First-principles data

Task: estimate the r2SCAN molecular dynamics result for one impact of a neutral 25 eV He atom on bare Si(100), with buckled dimers (p(2×2)) (incident along the normal, on a line that passes 1.79 Å from Si at the top and 0.84 Å from Si 1.4 Å below the top, slab at 0 K, depths below the host's highest atom, negative above it) (remark: one trajectory, not a mean).
Answer: potential energy gain after 12.4 fs 8.21 eV, potential energy gain after 14.8 fs 9.11 eV, potential energy gain after 47.7 fs 16.94 eV, potential energy gain after 55.9 fs 7.72 eV, potential energy gain after 142.7 fs 13.09 eV and potential energy gain after 252.4 fs 10.81 eV

Q: What does r2SCAN molecular dynamics give for one impact of a neutral 6.8 eV Xe atom on bare Pt(111) (incident at 30° from the normal, on a line that passes 0.53 Å from Pt at the top and 0.58 Å from Pt 2.3 Å below the top, slab at 0 K, depths below the host's highest atom, negative above it) (remark: one trajectory, not a mean)?
A: The potential energy gain after 1.3 fs is -0.06 eV, the potential energy gain after 24 fs is -0.11 eV, the potential energy gain after 44.4 fs is -0.09 eV, the potential energy gain after 65 fs is 0.24 eV, the potential energy gain after 86.6 fs is 1.60 eV and the potential energy gain after 107.6 fs is 4.30 eV.

Q: What does r2SCAN molecular dynamics give for one impact of a neutral 25 eV He atom on bare W(100) (incident along the normal, on a line that passes 1.29 Å from W at the top and 1.64 Å from W at the top, slab at 0 K, depths below the host's highest atom, negative above it) (remark: one trajectory, not a mean)?
A: The potential energy gain after 61.2 fs is 2.94 eV and the potential energy gain after 104.2 fs is 2.83 eV.